DFT results

CuO4Tc (Cmcm) / DFT-HSE06 / calculated band gap 1.02 eV
Br8Fe2Fr (C2/m) / r2SCAN+U+rVV10 / mean atoms-in-molecules (AIM) charge on Fr 0.88 e / mean atoms-in-molecules (AIM) charge on Fe 1.41 e / mean atoms-in-molecules (AIM) charge on Br -0.46 e
AuMnPt2 (P4/mmm) / DFT-r2SCAN / absorptive part of the interband relative permittivity at 0.5 eV 33 / absorptive part of the interband relative permittivity at 0.75 eV 28 / absorptive part of the interband relative permittivity at 1 eV 23 / absorptive part of the interband relative permittivity at 1.25 eV 20 / absorptive part of the interband relative permittivity at 1.5 eV 21 / absorptive part of the interband relative permittivity at 2 eV 33
KCuSbBr6 (C2) / DFT-HSE06 / calculated band gap 1.37 eV
Br7RbSb2 (P-1) / r2SCAN+rVV10 / V/N 34.3 Å^3/atom
Ti2Ni5Ir (Pbam) / DFT-r2SCAN / mean Ti Bader volume 8.7 Å^3 / mean Ni Bader volume 12.0 Å^3 / mean Ir Bader volume 17.9 Å^3
GaMg5 (Amm2) / DFT-r2SCAN / nearest-neighbour bond length d(Mg–Ga) 2.99 angstrom / shortest Mg–Mg distance 3.02 angstrom
C2Nb4NiS4 (P2/m) / DFT-r2SCAN / Drude plasma frequency 2.88 eV / Fermi velocity vF (rms) 4.05 ×10⁵ m/s / ρ·λ 26.2 ×10⁻¹⁶ Ω m² / smallest intraband plasma frequency 1.18 eV / max. plasma freq. 3.80 eV / product of resistivity and electron mean free path along the most favourable axis 16.2 ×10⁻¹⁶ Ω m²